DFT results

| formula | space group | method | remark | effective mass of electrons [mₑ] |
|---|---|---|---|---|
| Al2PAs | Pmn21, No. 31 | WC | doubtful | 0.32 |